Calculated properties

compound & symmetry & theory & shear modulus μ [GPa] & elastic modulus [GPa] & transverse contraction ratio & crystal density [g cm⁻³] & modulus of hydrostatic compression [GPa] & universal anisotropy index A^U \\
\hline
rhombohedral CaSc₃Au₄ & R-3m & r2SCAN & 33.6 & 89.5 & 0.33 & 9.84 & 85.2 & 0.41 \\